{"formula": "AgLaO2", "sg": "P6_3/mmc, no. 194", "xc": "r2SCAN", "total magnetic moment per atom [μB per atom]": 0.00}
{"formula": "YbScAs", "sg": "P-62m", "xc": "r2SCAN", "total magnetic moment per atom [μB per atom]": 0.60}